Simulation summary

When Ca3MgCu2 [P4/mmm] is calculated with BEEF-vdW, the E_f is -0.09 eV atom⁻¹.

When CaMgNb2B8 [Immm] is calculated with HSE06 hybrid DFT, the E_f is -0.55 eV atom⁻¹.

When FeZn2Cu [P4/mmm] is calculated with HSE06 hybrid DFT, the E_f is -0.06 eV atom⁻¹.

When Hf3WO8 [No. 71] is calculated with r2SCAN+D3(BJ)-ATM, the E_f is -3.21 eV atom⁻¹.

When langasite-type Ca3Ga3Si2TaO14 is calculated with DFT-LDA (remark: doubtful: it includes the strain energy of another functional's geometry), the E_f is -3.12 eV atom⁻¹.

When Zr2Ni2Sn [No. 65] is calculated with r2SCAN meta-GGA, the E_f is -0.57 eV atom⁻¹.

When Ge3Pb3C2 [No. 160] is calculated with BEEF-vdW, the E_f is 0.58 eV atom⁻¹.

When GaNbO4 [F-43m] is calculated with r2SCAN meta-GGA, the E_f is -2.44 eV atom⁻¹.

We ran WC on Ag3Ga [No. 221] and found that its E_f is -0.02 eV atom⁻¹.

We ran MACE-MPA-0 (machine-learned potential) on BSiAsN4 [R3] and found that its E_f is -0.47 eV atom⁻¹.

We ran r2SCAN meta-GGA on KHBr2 [No. 15] and found that its E_f is -1.20 eV atom⁻¹.

When Ta2GeC [No. 194] is calculated with WC, the E_f is -0.58 eV atom⁻¹.